Simulation summary

r²SCAN+rVV10 predicts that tetragonal Rb2PdSe16 (space group P-4b2, tetragonal) has an elastic constant (C11) of 35.0 GPa, an elastic constant (C12) of 15.8 GPa, an elastic constant (C13) of 14.0 GPa, an elastic constant (C33) of 28.1 GPa, an elastic constant (C44) of 6.0 GPa and an elastic constant (C66) of 11.8 GPa.
r²SCAN+rVV10 gives triclinic C26H36N4O8Zn (space group P-1, triclinic) an elastic constant (C24) of -3.2 GPa, an elastic constant (C25) of 0.5 GPa, an elastic constant (C26) of -2.4 GPa, an elastic constant (C34) of -10.7 GPa, an elastic constant (C35) of -3.2 GPa and an elastic constant (C36) of 3.3 GPa.
r²SCAN predicts that orthorhombic SrLa2Rh4As4 (space group Pmmm, orthorhombic) has an elastic constant (C44) of 34.8 GPa, an elastic constant (C55) of 49.1 GPa and an elastic constant (C66) of 55.4 GPa.
r²SCAN gives cubic Nb6SbTe (space group Pm-3, cubic) an elastic constant (C11) of 336 GPa, an elastic constant (C12) of 103 GPa and an elastic constant (C44) of 79.1 GPa.
r²SCAN predicts that monoclinic LaMg3Ir (space group P21/m, monoclinic) has an elastic constant (C11) of 112 GPa, an elastic constant (C12) of 32.9 GPa, an elastic constant (C13) of 29.4 GPa, an elastic constant (C22) of 81.0 GPa, an elastic constant (C23) of 29.8 GPa and an elastic constant (C33) of 93.6 GPa.
r²SCAN predicts that triclinic Sc4Ti3O12 (space group P1, triclinic) has an elastic constant (C44) of 87.9 GPa, an elastic constant (C55) of 109 GPa, an elastic constant (C66) of 93.9 GPa, an elastic constant (C14) of -6.1 GPa, an elastic constant (C15) of 25.1 GPa and an elastic constant (C16) of 12.0 GPa.
r²SCAN predicts that monoclinic V2Cr6Mn (space group C2/m, monoclinic) has an elastic constant (C11) of 261 GPa, an elastic constant (C12) of 35.3 GPa, an elastic constant (C13) of 44.9 GPa, an elastic constant (C22) of 275 GPa, an elastic constant (C23) of 21.9 GPa and an elastic constant (C33) of 270 GPa.
r²SCAN gives rhombohedral Ba2SrB6O12 (space group R-3c, rhombohedral) an elastic constant (C11) of 140 GPa, an elastic constant (C12) of 56.3 GPa, an elastic constant (C13) of 25.3 GPa, an elastic constant (C33) of 45.6 GPa, an elastic constant (C44) of 6.6 GPa and an elastic constant (C14) of 4.8 GPa.
r²SCAN predicts that Pt3Bi4 (space group C2/m) has an elastic constant (C46) of 4.5 GPa.
r²SCAN predicts that orthorhombic GdCrB4 (space group Pbam, orthorhombic) has an elastic constant (C44) of 212 GPa, an elastic constant (C55) of 208 GPa and an elastic constant (C66) of 225 GPa.
r²SCAN gives garnet-type La3Sc2Ga3O12 an elastic constant (C11) of 261 GPa, an elastic constant (C12) of 97.3 GPa and an elastic constant (C44) of 70.1 GPa.
r²SCAN+rVV10 gives triclinic C9H6O7Sr (space group P-1, triclinic) an elastic constant (C24) of 0.3 GPa, an elastic constant (C25) of -1.8 GPa, an elastic constant (C26) of -6.9 GPa, an elastic constant (C34) of -6.0 GPa, an elastic constant (C35) of -24.4 GPa and an elastic constant (C36) of -0.7 GPa.
r²SCAN gives tetragonal TiRh6Ge (space group P4/mmm, tetragonal) an elastic constant (C11) of 428 GPa, an elastic constant (C12) of 115 GPa, an elastic constant (C13) of 197 GPa, an elastic constant (C33) of 357 GPa, an elastic constant (C44) of 161 GPa and an elastic constant (C66) of 47.7 GPa.
r²SCAN predicts that tetragonal LaAgAl2Si (space group I4mm, tetragonal) has an elastic constant (C11) of 122 GPa, an elastic constant (C12) of 73.2 GPa, an elastic constant (C13) of 64.6 GPa, an elastic constant (C33) of 146 GPa, an elastic constant (C44) of 67.0 GPa and an elastic constant (C66) of 41.1 GPa.
r²SCAN gives Ca8Pt2Ga (space group C2/m) (remark: elastically unstable) an elastic constant (C11) of 61.2 GPa, an elastic constant (C12) of 19.7 GPa, an elastic constant (C13) of 20.3 GPa, an elastic constant (C22) of 72.0 GPa, an elastic constant (C23) of 16.6 GPa and an elastic constant (C33) of 50.0 GPa.
r²SCAN predicts that Mg3Au2Ga2 (space group Cmmm) (remark: elastically unstable) has an elastic constant (C44) of -9.7 GPa, an elastic constant (C55) of 33.7 GPa and an elastic constant (C66) of 34.6 GPa.
r²SCAN+rVV10 gives Hg3CdS4 (space group Pmn21) an elastic constant (C11) of 81.2 GPa, an elastic constant (C12) of 55.2 GPa, an elastic constant (C13) of 47.7 GPa, an elastic constant (C22) of 81.2 GPa, an elastic constant (C23) of 47.7 GPa and an elastic constant (C33) of 92.9 GPa.
r²SCAN predicts that monoclinic CuAuSe4 (space group P21/m, monoclinic) has an elastic constant (C11) of 33.5 GPa, an elastic constant (C12) of 28.0 GPa, an elastic constant (C13) of 26.7 GPa, an elastic constant (C22) of 89.4 GPa, an elastic constant (C23) of 20.9 GPa and an elastic constant (C33) of 137 GPa.
r²SCAN gives Cu2F5 (space group P-1) an elastic constant (C45) of 19.4 GPa, an elastic constant (C46) of -2.8 GPa and an elastic constant (C56) of -3.0 GPa.
r²SCAN predicts that orthorhombic Ba4MgAu3 (space group Pmm2, orthorhombic) has an elastic constant (C11) of 38.5 GPa, an elastic constant (C12) of 21.9 GPa, an elastic constant (C13) of 19.6 GPa, an elastic constant (C22) of 40.3 GPa, an elastic constant (C23) of 19.4 GPa and an elastic constant (C33) of 29.3 GPa.
r²SCAN gives ReB2-type RuB2 (space group P63/mmc) an elastic constant (C11) of 470 GPa, an elastic constant (C12) of 195 GPa, an elastic constant (C13) of 174 GPa, an elastic constant (C33) of 867 GPa and an elastic constant (C44) of 219 GPa.
r²SCAN gives hexagonal Zr5Sn3N (space group P63/mcm, hexagonal) an elastic constant (C11) of 231 GPa, an elastic constant (C12) of 86.5 GPa, an elastic constant (C13) of 66.2 GPa, an elastic constant (C33) of 240 GPa and an elastic constant (C44) of 71.4 GPa.
r²SCAN predicts that tetragonal Ru2AgZn9 (space group P4/mmm, tetragonal) has an elastic constant (C11) of 163 GPa, an elastic constant (C12) of 128 GPa, an elastic constant (C13) of 106 GPa, an elastic constant (C33) of 180 GPa, an elastic constant (C44) of 70.5 GPa and an elastic constant (C66) of 88.6 GPa.
r²SCAN+U predicts that monoclinic FeCrV2O8 (space group C2/m, monoclinic) has an elastic constant (C46) of 2.2 GPa.